Computed values

formula & space group & case & functional & result \\
\hline
MgNi2Cu3 & R-3m & - & r2SCAN & DOS within ~0.4 eV of E$_F$ 0.618 states/eV per atom \\
Rb$_2$NiH$_4$ (rubidium nickel hydride) & - & thin film exposing the (100) face, film thickness ~9 Å, plane indexed on the ordered lattice, Cl replacing the outermost H atoms & LDA+U & theoretical minimum vertical band gap 1.559 eV \\